{"compound": "Ba2Cu2O10PtSrY2", "space_group": "C2/m", "method": "r²SCAN", "shear modulus [GPa]": 53, "Young's modulus [GPa]": 139}
{"compound": "InPS4", "space_group": "I-4", "method": "an optimally tuned hybrid (PBE-based, with a spin-orbit correction)", "calculated excess of the least direct gap over the band gap, by the optimally tuned hybrid [eV]": 0.11}